When the Pd_Ni defect in Ni2Pt3Fe5 [P4/mmm] (12.5% Pd) is calculated with r2SCAN, the density of states within about 0.4 eV of the Fermi energy is 0.666 states/eV per atom, the spin polarization P close to the Fermi level is -55.87 %, the cell spin magnetic moment is 71.57 Bohr magnetons and the max. atomic spin moment ms is 3.247 Bohr magnetons.